## Y3AgIn2 in P-3m1
r2SCAN results
electronic DOS at the Fermi energy: 0.62 per eV per atom

## NiCuAl in Cmcm
r2SCAN results
closest Cu–Cu contact distance: 2.47 Å
Ni–Al nearest-neighbor distance: 2.47 Å

## Sr3Zn3Bi in P63/m
r2SCAN results
wavelength of the dip in reflectivity: 480 nm
minimum reflectance of the dip: 45 %

## Li3Y2PuSe6 in C2/m
HSE06 results
calculated minimum direct band gap: 2.43 eV